r²SCAN+rVV10 run on Cs₅Sb₈ [P2₁/c] finished: calculated least direct gap = 0.83 eV, calculated band gap with spin-orbit coupling = 0.77 eV